Computed values

1. monoclinic ZrO2 [P21/c], C on O's site next to Si on Zr's site, charge +1, spin 1/2, on the O site with 4 Zr at a mean 2.21 Å, about C1 symmetry, nucleus: Zr with 7 O at 2.02 to 2.31 Å, 3.21 Å from the atom with the most spin: r2SCAN on HSE06 geometries (remark: this charge is never the stable one; the isotropic part is numerically unsure by about 3 MHz; the isotropic part lacks core polarization; in a test radical the isotropic part was over 25% off the all-electron value) isotropic ⁹¹Zr hyperfine coupling a -8.94 MHz